CuHfSi2 (P4/nmm) by Ziman's formula (on r2SCAN's electron-phonon coupling, with PBEsol's spin-orbit correction) -> rise of the phonon-limited resistivity with temperature at 300 K in r2SCAN, with any correction for spin-orbit coupling 0.394 % per K
K2Pd2Sn (P-3m1) by Ziman's formula (on r2SCAN's electron-phonon coupling, with PBEsol's spin-orbit correction) -> rise of the phonon-limited resistivity with temperature at 300 K in r2SCAN, with any correction for spin-orbit coupling 0.341 % per K
LiSe5Sn4 (I4/m) by Ziman's formula (on r2SCAN's electron-phonon coupling, with PBEsol's spin-orbit correction) -> rise of the phonon-limited resistivity with temperature at 300 K in r2SCAN, with any correction for spin-orbit coupling 0.342 % per K
CHf2In MAX phase by Ziman's formula (on r2SCAN's electron-phonon coupling, with PBEsol's spin-orbit correction) -> rise of the phonon-limited resistivity with temperature at 300 K in r2SCAN, with any correction for spin-orbit coupling 0.385 % per K
AuTc5Zr6 (P-3m1), spin-orbit: if heavy by Ziman's formula (on r2SCAN's electron-phonon coupling, with PBEsol's spin-orbit correction) -> rise of the phonon-limited resistivity with temperature at 300 K in r2SCAN, with any correction for spin-orbit coupling 0.365 % per K
Sc3Ir3Ge2B (P-62m) by Ziman's formula (on r2SCAN's electron-phonon coupling, with PBEsol's spin-orbit correction) -> rise of the phonon-limited resistivity with temperature at 300 K in r2SCAN, with any correction for spin-orbit coupling 0.364 % per K
Te4Y3 (Pbam) by Ziman's formula (on r2SCAN's electron-phonon coupling, with PBEsol's spin-orbit correction) -> rise of the phonon-limited resistivity with temperature at 300 K in r2SCAN, with any correction for spin-orbit coupling 0.353 % per K
N4Sc3Ta (P6_3/mmc), spin-orbit: if heavy by Ziman's formula (on r2SCAN's electron-phonon coupling, with PBEsol's spin-orbit correction) -> rise of the phonon-limited resistivity with temperature at 300 K in r2SCAN, with any correction for spin-orbit coupling 0.564 % per K
Hf6N (P-31m) by Ziman's formula (on r2SCAN's electron-phonon coupling, with PBEsol's spin-orbit correction) -> rise of the phonon-limited resistivity with temperature at 300 K in r2SCAN, with any correction for spin-orbit coupling 0.358 % per K
LaSi3Ta (P6_3/mmc) by Ziman's formula (on r2SCAN's electron-phonon coupling, with PBEsol's spin-orbit correction) -> rise of the phonon-limited resistivity with temperature at 300 K in r2SCAN, with any correction for spin-orbit coupling 0.393 % per K
Hf2N3Y2 (C2/m) by Ziman's formula (on r2SCAN's electron-phonon coupling, with PBEsol's spin-orbit correction) -> rise of the phonon-limited resistivity with temperature at 300 K in r2SCAN, with any correction for spin-orbit coupling 0.419 % per K
BiTe2Th3 (P4/mmm) by Ziman's formula (on r2SCAN's electron-phonon coupling, with PBEsol's spin-orbit correction) -> rise of the phonon-limited resistivity with temperature at 300 K in r2SCAN, with any correction for spin-orbit coupling 0.343 % per K